Computed values

At the r2SCAN+rVV10 level, the reaction Ru(tmm)(CO)3 → Ru(tmm)(CO)2* + CO* (Ru(tmm)(CO)3 = tricarbonyl(trimethylenemethane)ruthenium) at a full inhibitor layer of (dimethylamino)trimethylsilane (bound by SiMe3(NMe2) → SiC5H14N* + ½ H2; 1.9 per nm²) on bare (110) face of copper (1.08 nm² surface unit cell) (remark: not checked against measurements) shows a reaction energy (from the separated reactants to the adsorbed products) of 0.18 eV.

At the HSE06-D3(BJ)//r2SCAN+rVV10 level, the reaction O-H* + HfCl4 → O-HfCl3* + HCl at a full inhibitor layer of phenylphosphonic acid (bound by PhPO3H2 + OH* → PC6H6O3* + H2O; 3.4 per nm²) on a-SiO₂ with an OH site density of 4.1 sites/nm² (1.45 nm² surface unit cell) (remark: not checked against measurements; a surface atom is drawn up, over an unknown barrier; one patch of a glass that a learned potential made; the slab has a lower form) shows a reaction energy (from the separated reactants to the separated products) of -0.62 eV.

According to r2SCAN+rVV10, the reaction [C6H6N]H* + Ru(EtCp)2 → [C6H6N]Ru(EtCp)* + EtCpH (Ru(EtCp)2 = bis(ethylcyclopentadienyl)ruthenium) at a full inhibitor layer of aniline (bound by aniline → aniline*; 3.3 per nm²) on non-crystalline HfO₂ with an areal fluorine density of 6.7 atoms nm⁻² (1.19 nm² surface unit cell) (remark: not checked against measurements; one patch of a glass that a learned potential made; the slab has a lower form) has a reaction energy (from the separated reactants to the separated products) of 2.83 eV.

According to rev-vdW-DF2//r2SCAN+rVV10, the reaction MoO2Cl2 → MoO2Cl* + Cl* at a full inhibitor layer of methanethiol (bound by MeSH → CH3S* + ½ H2; 6.2 per nm²) on clean (100) surface of TiN (1.78 nm² surface unit cell) (remark: not checked against measurements; a product has no bond to the surface, and might desorb; other bonds change too) has a reaction energy (from the separated reactants to the adsorbed products) of -0.62 eV.

At the rev-vdW-DF2//r2SCAN+rVV10 level, the reaction Ru(tmm)(CO)3 → C7H5O3Ru* + H* (by C-H scission; Ru(tmm)(CO)3 = tricarbonyl(trimethylenemethane)ruthenium) at a full inhibitor layer of aniline (bound by aniline → C6H6N* + ½ H2; 2.7 per nm²) on bare W(110) (1.48 nm² cell) (remark: not checked against measurements) shows a reaction energy (from the separated reactants to the adsorbed products) of 0.51 eV.